DFT results

Ag2NiCr3Se8(10-11) surface (space group R-3m, #166), Ag termination above 3 Se; r2SCAN; WF: 5.80 eV
Cu2SnO3(100) surface (space group Imm2, #44), Cu2SnO3 termination above Cu2SnO3; r2SCAN; WF: 4.94 eV
Hf2Al(110) surface (space group I4/mcm, #140), 2 Hf termination above Hf; r2SCAN; WF: 3.55 eV
CaAu5 (space group F-43m), (110) surface, ending in CaAu3 over 2 Au; r2SCAN; WF: 3.64 eV
Ca5Ag3(001) surface (space group I4/mcm, #140), 2 Ca termination above CaAg2; r2SCAN; WF: 2.88 eV
Hf2AlSi2(110) surface (space group Immm, #71), Si termination above 2 Hf; r2SCAN; WF: 4.52 eV
La4ZnGa3(101) surface (space group I4/mmm, #139), La termination above Ga, La, Ga, La and Ga; r2SCAN; WF: 2.62 eV
Ti3AlN(001) surface (space group Cmcm, #63), TiAl termination above Ti; r2SCAN; WF: 4.11 eV